Simulation summary

At the r2SCAN meta-GGA level, the Ga–Te complex (Ga_Sb–Te_Sb) in gallium antimonide (GaSb) (charge -1, atom: Te with 4 Ga at 2.73 to 2.85 Å, part of the defect) shows a Bader charge of Te (ground state) of -0.50 e. According to r2SCAN meta-GGA, the As–As complex (As_Te–As_Te) in cadmium telluride (CdTe) (charge state +2) has a Bader charge of Te (one atom 4.4 Å from the defect's centre) of -0.58 e, a Bader charge of Cd (one atom 4.8 Å from the defect's centre) of 0.58 e, a Bader charge of Te (one atom 5.1 Å from the defect's centre) of -0.60 e, a Bader charge of Te (one atom 5.3 Å from the defect's centre) of -0.56 e, a Bader charge of Cd (one atom 5.7 Å from the defect's centre) of 0.56 e and a Bader charge of Te (one atom 5.7 Å from the defect's centre) of -0.59 e.